[DFT-r2SCAN] AlRh in Pm-3m, No. 221, Ir atom occupying an Al lattice site: partial charge on iridium from Bader analysis = -0.76 e, local magnetic moment on Ir = 0 μ_B, V_rel = 3.7 Å3, shortest Ir-Rh interatomic distance = 2.66 Å, shortest Ir-Al interatomic distance = 2.90 Å
[r2SCAN on r2SCAN+rVV10 geometries] Ir(111)-(2×2) with 0.25 ML of O in fcc sites, surface Ir atom (bonded to 9 Ir, and to N of the adsorbate; 1.1 Å below the adsorbate-free surface's top heavy atom) beside intact adsorbed HNEt2, coverage 0.98 per nm²: atoms-in-molecules (AIM) charge on Ir in the ground state = 0.12 e, Bader charge of Ir with the core hole (hole charge included) = -0.05 e
[DFT-r2SCAN] TaC in Fm-3m, No. 225, vacancy-mediated migration of Ir, on C's site, paired with a vacancy of C: net atomic charge of Ir from Bader analysis, lowest-energy state = -1.55 e, magnetic moment of the iridium atom in the minimum-energy configuration = 0 μ_B, ground-state relaxation volume = 13.7 Å3, shortest Ir-Ta distance in the lowest-energy state = 2.44 Å, shortest Ir-C distance in the lowest-energy state = 3.17 Å
[DFT-r2SCAN] Ni2Si in Pnma, No. 62, vacancy-mediated migration of Ir, on Ni's site, paired with a vacancy of Ni, axes b < a < c: QB(Ir, TS) from Bader charge analysis = -1.48 e, magnetic moment of Ir at the transition state = 0 μ_B, relaxation volume at the saddle point = 2.6 Å3, shortest Ir–Si separation in the transition-state geometry = 2.28 Å, shortest Ir–Ni separation in the transition-state geometry = 2.57 Å